Formula & Space group & Case & experimental value & Functional & Remark & net magnetic moment μ [μ_B/atom] \\
\hline
CoCu & P3m1 & +1% biaxial strain in the (0001) plane & - & r2SCAN & - & 0.92 \\
CuZn2I6 & - & nanosheet & - & PBE+rVV10L & doubtful & 0.06 \\
thortveitite-type copper(II) diphosphate & - & on the lattice of Mn2P2O7 & - & r2SCAN & - & 0.18 \\
B2 CoFe & Pm-3m, #221 & at 6 GPa & CoFe (CuZn type, Pm-3m) at ambient pressure: saturation moment per atom 2.35 μB (0 K, ordered state) & PBEsol & - & 2.21 \\